Within DFT-r2SCAN, an O vacancy in the interfacial region of orthorhombic Hf0.5Zr0.5O2(100) on amorphous Al2O3 (2.1 Å into the orthorhombic Hf0.5Zr0.5O2 from interface 2, at a site bonded to 1 Hf + 2 Zr) (remark: one site in one model; the same calculation in HSE06 missed its lab check) is found to have a U_eff (q = +1) of 0.48 eV, a U_eff (q = 0) of 1.09 eV and a U_eff (q = -1) of -0.01 eV.
Within DFT-r2SCAN, interstitial O near the interface of SiO2 on Si(111) (0.7 Å into the Si from interface 1, bonded to 2 Si at charge 0, bonded to 2 Si at charge -2) (remark: one site in one model; its rebonding leaves an atom further out short of a bond; the same calculation in HSE06 missed its lab check) is found to have a U_eff (q = -1) of -2.08 eV.